Simulation summary

| crystal | symmetry | system | theory | volume [Å³ per atom] |
|---|---|---|---|---|
| KBaP | #216 | +1.2% (110) biaxial strain | DFT-LDA | 34.6 |